With r2SCAN meta-GGA, we obtain for Al2O3/Al0.25Ga0.75N(0001) with Ga_Al near the interface (4.8 Å from the N-face Al0.25Ga0.75N (000-1) interface (interface 2) into the amorphous Al2O3, bonded to 5 O) (remark: one site in one model; shallow levels aren't counted) a stable charge across the gap of Al0.25Ga0.75N of 0.00 e.